Crystal & Space group & System & Theory & Result \\
\hline
Li$_{4}$Ni$_{3}$O$_{3}$F$_{4}$ & I4/mmm, #139 & - & r2SCAN+U & volume 9 Å3/atom \\
Hf$_{3}$GeO$_{8}$ & I$\bar{4}$2m, #121 & - & evGW0 & computed band-gap energy 7.2 eV \\
manganese germanide (Mn$_{5}$Ge) & Cmmm, #65 & NM calculation & r²SCAN & theoretical density 8.75 g/cm3; E$_{coh}$ per atom 2.87 eV per atom; N(E$_{F}$) 1.899 per eV per atom \\
MgSnP2 & I-42d & - & AFQMC on the volume (with the RPA's size correction) & AFQMC equilibrium volume 24.63 Å3/atom; relative change in cell volume on going from DFT to auxiliary-field QMC -1.6 %; auxiliary-field QMC bulk modulus B 65 GPa \\
titanium copper antimonide (Ti$_{5}$CuSb$_{2}$) & I4/mcm, #140 & - & r²SCAN & max. atomic moment 0.37 μ_B; saturation magnetic polarisation J$_{s}$ 0.00 T; magnitude of the spin polarisation of the Fermi-level density of states 0.00 %; energy gain of the FM state over the most stable alternative spin configuration -4 meV per magnetic atom \\
Y4MnGa12 & Im-3m & - & r²SCAN & G 54 GPa; modulus of elasticity 132 GPa \\
BaGeN$_{2}$ & Cmce, #64 & - & r²SCAN & enthalpy of formation -0.7 eV per atom \\
Ba$_{4}$Cd intermetallic & I4/mmm, #139 & - & r²SCAN & enthalpy of formation -0.2 eV per atom \\